DFT results

BaMnF5 (barium manganese fluoride) (P212121) / r2SCAN+U and HSE06 / static dielectric constant: 8.8
GaTa4Te4Se4 (F-43m) / r2SCAN+rVV10 (remark: In frozen waves, with the same functional and other k-points, the mode nearest to the one at 478i cm⁻¹ lies at 217i, so that frequency is doubtful; In frozen waves, with the same functional and other k-points, the mode nearest to the one at 244i cm⁻¹ lies at 217i, so that frequency is doubtful) / bulk modulus: 67 GPa
FeAsS (P21/c) / DFT-r2SCAN / rms displacement along one axis at 0 K (Fe): 0.034 Å / rms displacement along one axis at 0 K (As): 0.035 Å / rms displacement along one axis at 0 K (S): 0.041 Å
CaCuSF (P4/nmm) / DFT-HSE06 / electronic permittivity: 4.72 / refractive index: 2.17 / birefringence: 0.279 / reflectance below the gap: 0.137 / electronic polarisability: 7.93 Å³ per formula unit